When Hf2SrF11 (#72) is calculated with r2SCAN meta-GGA, the plasma frequency ωp is 0.45 eV, the root-mean-square Fermi velocity is 0.38 ×10⁵ m/s, the ρ0λ product is 102 ×10⁻¹⁶ Ω m², the smallest intraband plasma frequency is 0.33 eV, the ħω_p (max) is 0.58 eV and the ρ × λ (best axis) is 70.5 ×10⁻¹⁶ Ω m².

When NiCu2Au8 (C2/m) is calculated with r2SCAN meta-GGA, the plasma frequency ωp is 5.70 eV, the root-mean-square Fermi velocity is 7.30 ×10⁵ m/s, the ρ0λ product is 11.7 ×10⁻¹⁶ Ω m², the smallest intraband plasma frequency is 5.43 eV, the ħω_p (max) is 6.05 eV and the ρ × λ (best axis) is 10.7 ×10⁻¹⁶ Ω m².

We ran r2SCAN meta-GGA on Au2SbSe (#166) and found that its plasma frequency ωp is 6.85 eV, its root-mean-square Fermi velocity is 10.1 ×10⁵ m/s, its ρ0λ product is 11.3 ×10⁻¹⁶ Ω m², its smallest intraband plasma frequency is 6.46 eV, its ħω_p (max) is 7.04 eV and its ρ × λ (best axis) is 10.7 ×10⁻¹⁶ Ω m².

When 1T-CrTe2 is calculated with r2SCAN+rVV10, the plasma frequency ωp is 4.31 eV, the root-mean-square Fermi velocity is 6.55 ×10⁵ m/s, the ρ0λ product is 17.9 ×10⁻¹⁶ Ω m², the smallest intraband plasma frequency is 3.39 eV, the ħω_p (max) is 4.70 eV and the ρ × λ (best axis) is 15.0 ×10⁻¹⁶ Ω m².